HSE06 hybrid DFT run on orthorhombic Sc4Ag4Al3Ga (Imm2) (remark: doubtful: the cell and its end members may not have kept one structure) finished: energy of mixing from ScAgGa and ScAgAl in the P-6m2 structure = -1.227 meV/atom